Sn3Se4S2 in No. 2 | SevenNet-0+D3(BJ) (machine-learned potential) | cell volume per atom: 24.1 Å3/atom
Ga2AlB3N3P3 in No. 189 | PBE+D3(BJ) | cell volume per atom: 14.6 Å3/atom